Calculated properties

Task: estimate the GGA-PBEsol result for a 2D slab of NbS2.
Answer: calculated bandgap 0.00 eV

Task: estimate the MS2 result for rocksalt InP (Fm-3m, No. 225) (-1.5% biaxial strain in the (001) plane, other dimensions held).
Answer: electronic DOS in a window of about ±0.2 eV centered on the Fermi energy 0.487 states/eV per atom and mean Fermi velocity ⟨vF⟩ 7.104 10⁵ m/s

Task: estimate the r2SCAN meta-GGA result for GeSc2S4 (Cccm, No. 66).
Answer: volume 20.7 Å³/atom

Q: What does HSE06 hybrid DFT give for CaLa3Pt2Si2 (P1, No. 1) (remark: doubtful: it includes the strain energy of another functional's geometry)?
A: The total energy with respect to the Pm-ordered phase is 3.852 meV per atom.

Q: What does GGA-PBEsol give for Pb3Be3S2Se4 (Cm, No. 8) (-0.75% uniaxial strain along [010])?
A: The median optical transition energy is 4.098 eV, the ΔE vs. the undeformed cell is 0.285 meV per atom and the uniaxial normal stress (compression negative) is -0.479 GPa.

Task: estimate the DFT-LDA result for Ag3Cu2NiIn2 (R3m, No. 160).
Answer: electronic DOS in a window of about ±0.2 eV centered on the Fermi energy 0.295 states/eV per atom

Task: estimate the WC result for AlGaS2Te (Pmm2, No. 25) (remark: doubtful: it includes the strain energy of another functional's geometry).
Answer: formation energy -0.74 eV/atom

Q: What does DFT-LDA give for Sr2AsF (R-3m)?
A: The me* is 0.21 m0.